First-principles data

- Pd8Sb2As (No. 12): DFT (r2SCAN) (ρλ)_max (worst transport axis) 31.2 ×10⁻¹⁶ Ω m²
- Sc2OCl3 (No. 12): r2SCAN+rVV10 DOS effective mass m*_DOS (holes) 16 m_0, effective density of states for holes at room temperature 1.7e+21 per cm³
- La3Ta2P2N4 (No. 139): DFT (r2SCAN) E_f -1.55 eV per atom
- V3CrAl2C2 (No. 156): DFT (r2SCAN) cell volume per atom 11.7 A^3/atom
- Nb2Ru3In2 (No. 166): DFT (r2SCAN) magnitude of the In quadrupole coupling constant 125 MHz, maximum indium nuclear quadrupole resonance (NQR) frequency 20.9 MHz
- Mg4Ag2Zn3 (P-3m1): DFT (r2SCAN) width of the hyperbolic frequency range 0.00 eV, interband ε2 averaged over 800–2500 nm 45
- KAgMnBr4 (No. 11): r2SCAN+U+rVV10 calculated energy gap 3.13 eV
- MnTi2(PO4)3 (R-3c): r2SCAN+U K0 141 GPa
- iridium dioxide (No. 136): DFT (r2SCAN) Ir 5d contribution to N(EF) in states per eV per Ir atom 0.79, O 2p contribution to N(EF) in states per eV per O atom 0.29
- NaZn(SO4)F (No. 15): DFT (r2SCAN) valence-band separation Ev1 − Ev2 0.00 eV
- copper hydroxide phosphate (No. 14): r2SCAN shifted to the HSE06 gap RI (long-wavelength limit) 1.78, ε_inf 3.17, refractive index at a wavelength of 589 nm 1.83, long-wavelength birefringence 0.106, optical anisotropy Δn (589 nm) 0.126, Abbe number 20
- RbAgMnSe2 (No. 67): r2SCAN+rVV10 energy above the convex hull 10 meV/atom, cohesive energy 3.49 eV per atom, ρ 5.06 g/cc
- SrAg3Ga2 (No. 12): DFT (r2SCAN) nearest-neighbour spacing d(Ga–Ga) 2.47 Å, Ag–Ga nearest-neighbor distance 2.61 Å, Sr–Ga nearest-neighbor distance 3.34 Å
- Sc5Al3C4 (No. 127): DFT (r2SCAN) plasma frequency ωp 2.21 eV, root-mean-square Fermi velocity 3.16 ×10⁵ m/s, bulk resistivity × electron mean free path 36.0 ×10⁻¹⁶ Ω m², ħω_p,min 1.92 eV, ωp,max 2.70 eV, resistivity–mean free path product along the best axis 28.5 ×10⁻¹⁶ Ω m²
- Ag4InGa3 (Imm2): DFT (r2SCAN) cell volume per atom 18.7 A^3/atom
- CsPu2O8 (No. 1): DFT (r2SCAN) energy above the convex hull 190 meV/atom, cohesive energy 4.83 eV per atom, ρ 5.69 g/cc, formation energy with SOC -2.193 eV per atom
- Pr2Co2Al (No. 71): DFT (r2SCAN) (ρλ)_max (worst transport axis) 29.9 ×10⁻¹⁶ Ω m², degree of spin polarization of the current 38 %
- LuPb2 (No. 139): DFT (r2SCAN) Lu 5d contribution to N(EF) in states per eV per Lu atom 1.20, Lu 4f contribution to N(EF) in states per eV per Lu atom 0.001, Pb 6s contribution to N(EF) in states per eV per Pb atom 0.043, Pb 6p contribution to N(EF) in states per eV per Pb atom 0.60
- NaAlOS (No. 26): DFT (r2SCAN) mean Bader charge on sodium atoms 0.87 e, mean Bader charge on aluminum atoms 2.48 e, mean Bader charge on oxygen atoms -1.72 e, mean Bader charge on sulfur atoms -1.62 e
- MgTi4O8 (No. 216): r2SCAN+U magnesium electric field gradient (Vzz) -0.075 ×10²¹ V/m², Mg-site field-gradient asymmetry parameter 0.82, magnitude of the Mg quadrupole coupling constant 0.362 MHz, maximum magnesium nuclear quadrupole resonance (NQR) frequency 0.099 MHz, titanium electric field gradient (Vzz) 3.26 ×10²¹ V/m², Ti-site field-gradient asymmetry parameter 0.27
- ZrRuB4 (No. 55): DFT (r2SCAN) Zr 4d contribution to N(EF) in states per eV per Zr atom 0.35, Ru 4d contribution to N(EF) in states per eV per Ru atom 0.61, B 2p contribution to N(EF) in states per eV per B atom 0.11
- Ba2CuPuO6 (No. 87): r2SCAN+U Cu–O nearest-neighbor distance 1.96 Å, Pu–O nearest-neighbor distance 1.97 Å, Ba–O nearest-neighbor distance 2.89 Å
- Zr5TiIn6 (No. 71): DFT (r2SCAN) DOS at the Fermi level 0.58 per eV per atom
- ScHfNiSi2 (No. 12): DFT (r2SCAN) reflectance at a wavelength of 450 nm 42 %, reflectance at a wavelength of 550 nm 49 %, reflectance at a wavelength of 633 nm 49 %, reflectance at a wavelength of 650 nm 49 %